* ZnCd6S7 (space group F222), Ga substituting for Cd (Ga_Cd) (site 1 of 3), 1/12 substitution: DFT (PBEsol) substitution energy E_sub 0.83 eV
* RbC2N2I3 (space group Pmmn), Se substituting for I (Se_I) (1-fold site), 1/12 substitution: r2SCAN meta-GGA substitution energy E_sub 0.92 eV
* Ba2IrO4 (space group I4/mmm), K substituting for Ba, 1 in 10: r2SCAN meta-GGA substitution energy E_sub 2.89 eV
* In2NbHf5 (space group C2/m), Mg substituting for In (Mg_In), 1/8 substitution: r2SCAN+rVV10+SOC (remark: doubtful: it includes the strain energy of another functional's geometry) substitution energy E_sub 0.69 eV
* CdZn7Te8 (space group P3m1), In substituting for Zn (site 5 of 7), 1 in 21: DFT (PBEsol) substitution energy E_sub 1.16 eV
* Al2CuYb (space group C2/m), Zr substituting for Yb (Zr_Yb) (20-fold site), 1/9 substitution: DFT (PBEsol) substitution energy E_sub 0.51 eV
* Ta3B2 (space group P4/mbm), Zr substituting for Ta (Zr_Ta) (12-fold site), 1/24 substitution: HSE06 hybrid DFT substitution energy E_sub 1.20 eV
* Co3Si (space group P63/mmc), In substituting for Co, 1 in 18: MACE-MPA-0 (machine-learned potential) substitution energy E_sub 1.92 eV
* Zn2Mg2CsAs3 (space group P-4m2), K substituting for Cs (K_Cs), 1/4 substitution: PBEsol+D3(BJ) (remark: doubtful: it includes the strain energy of another functional's geometry) substitution energy E_sub 0.47 eV
* PtSSe, Te substituting for Se (site 2 of 3) in a sheet, 1 in 9: DFT (PBEsol) substitution energy E_sub 0.24 eV
* MoLa2O6 (space group P2_1/c), vanadium substituting for Mo, 1/4 substitution: DFT (PBEsol) substitution energy E_sub 0.82 eV
* VTa4HfC4 (space group P2/m), S substituting for C (S_C) (next to 2 Hf, 3 Ta and 1 V), 1/16 substitution: AM05 (remark: doubtful: it includes the strain energy of another functional's geometry) substitution energy E_sub 1.22 eV
* W4SSe6Te (space group P3m1), I substituting for Te (I_Te), 1/4 substitution: DFT-LDA (remark: doubtful: it includes the strain energy of another functional's geometry) substitution energy E_sub 0.76 eV
* AgMgCa4 (space group P4/mmm), Cd substituting for Ag (Cd_Ag), 1/4 substitution: PET-OMat-S (machine-learned potential) substitution energy E_sub -0.01 eV
* AuLaS2 (space group Pbcm), Zr substituting for La (Zr_La), 1/8 substitution: DFT (PBEsol) substitution energy E_sub 2.61 eV
* CdCu2SiS2Te2 (space group C2), Cl substituting for Te (Cl_Te), 1/8 substitution: HSE06 hybrid DFT (remark: doubtful: it includes the strain energy of another functional's geometry) substitution energy E_sub 0.68 eV
* YSiO (space group R-3m), As substituting for Si (As_Si), 1/14 substitution: DFT (PBEsol) substitution energy E_sub 0.34 eV
* Zn2SiF8 (space group C2/m), S substituting for F (S_F) (2-fold site), 1/24 substitution: DFT (PBEsol) substitution energy E_sub 5.23 eV
* AlGa6As5Sb2 (space group P1), Te substituting for Sb (Te_Sb) (next to 3 Al and 1 Ga), 1/6 substitution: DFT (PBEsol) (remark: doubtful) substitution energy E_sub -0.08 eV
* AuPd2Se3 (space group P-3m1), Bi substituting for Au (Bi_Au), 1/6 substitution: r2SCAN meta-GGA substitution energy E_sub -1.02 eV
* Zr2HfSe3Te3, Sb substituting for Te (Sb_Te) (site 3 of 3) in a sheet, 1/9 substitution: DFT (PBEsol) substitution energy E_sub 1.41 eV
* 6R-tantalum disulfide, Ni substituting for Ta (Ni_Ta) (site 2 of 2), 1/8 substitution: MACE-MPA-0 (machine-learned potential) (remark: doubtful: it includes the strain energy of another functional's geometry) substitution energy E_sub 3.46 eV
* Au2Ca2PSb (space group P3m1), S substituting for Sb (S_Sb), 1/9 substitution: SOGGA11 (remark: doubtful: it includes the strain energy of another functional's geometry) substitution energy E_sub 0.33 eV
* gamma-TiAl (space group P4/mmm), Zr substituting for Ti, 1 in 16: DFT (PBEsol) substitution energy E_sub 0.05 eV
* GaMo4GeC2 (space group P-6m2), Sb substituting for Ge (Sb_Ge), 1/4 substitution: MACE-MPA-0 (machine-learned potential) substitution energy E_sub 0.86 eV
* Ir4Ta3ZrSi4 (space group Pm), Mn substituting for Ta (Mn_Ta) (next to 6 Ir, 5 Si and 4 Ta), 1/6 substitution: r2SCAN meta-GGA substitution energy E_sub 1.13 eV
* Hf3GeCN (space group P-3m1), Al substituting for Ge (Al_Ge), 1/6 substitution: DFT (PBEsol) substitution energy E_sub 0.36 eV
* NbMo3Se6Te2 (space group P1), P substituting for Se (site 1 of 6), 1 in 12: rVV10 (remark: doubtful: it relaxed to a cell whose proportions differ from the given one's by over 8%) substitution energy E_sub 0.98 eV
* D022 TaPd3 (space group I4/mmm), Au substituting for Pd (site 2 of 2), 1 in 27: r2SCAN meta-GGA substitution energy E_sub 0.52 eV
* SnZnLa (space group P6_3/mmc), Hf substituting for La (Hf_La) (site 1 of 2), 1/12 substitution: MS-PBEl (remark: doubtful: it includes the strain energy of another functional's geometry) substitution energy E_sub 2.48 eV
* Pt2Ta2ZrSe10 (space group P3m1), Bi substituting for Pt (Bi_Pt) (site 2 of 2), 1/6 substitution: r2SCAN+D3(BJ) substitution energy E_sub 1.37 eV
* Zn4Se3Te (space group Amm2), Sb substituting for Te (Sb_Te), 1/4 substitution: DFT (PBEsol) (remark: doubtful) substitution energy E_sub 1.52 eV